Computed values

formula & symmetry & case & method & remark & result & lab value \\
\hline
rhombohedral ordered Mg$_{0.2}$Zn$_{0.8}$S$_{0.8}$Se$_{0.2}$(11$\bar{2}$0) surface & R3m, #160 & 5.8-Å-thick slab & GGA-PBEsol & - & calculated VBM–CBM gap 2.39 eV & - \\
zinc-blende BP & F-43m & - & HSE06@PBE & - & calculated largest energy gap near the Fermi level 2.079 eV; calculated energy gap between occupied and unoccupied states 2.079 eV & band gap 2.0 eV (zinc blende) \\
monoclinic ordered W$_{0.5}$Mo$_{0.5}$Te$_2$ & P2$_1$/m, #11 & $\mathrm{V_{Te}}^{0}$ (site 4 of 4), relative to the pure elements, supercell of 24 atoms & rev-vdW-DF2 & doubtful: it includes the strain energy of another functional's geometry & energy of formation 1.85 eV & - \\
trigonal AlSb (aluminum antimonide) & P3m1, #156 & $\mathrm{Al_{Sb}}^{0}$, 36-atom supercell at +0.8% equibiaxial strain parallel to (0001), Al-rich growth conditions & PET-OMat-S (machine-learned potential) & - & energy of formation 1.89 eV & - \\
monoclinic ordered Al$_{0.8}$Ga$_{0.2}$P$_{0.8}$Sb$_{0.2}$ & Cm, #8 & - & PET-MAD-S 1.6 (machine-learned potential) & - & incompressibility 71 GPa & - \\
orthorhombic TiO$_2$ (titanium oxide) & Pnma, #62 & (010) surface plane, 9.2-Å-thick slab & PET-MAD-S 1.6 (machine-learned potential) & - & surface formation energy 0.73 J m-2 & TiO2 (rutile, P42/mnm): mean surface energy 2.2 J/m² (calorimetry) \\
BaPbV2Se6 & P-6m2 & - & r²SCAN+rVV10 & - & calculated VBM–CBM gap 0.00 eV & - \\
monoclinic ordered In$_{0.5}$Ga$_{0.5}$N & Pm, #6 & - & SevenNet-0 (machine-learned potential) & - & E$_{form}$ -0.17 eV/atom & - \\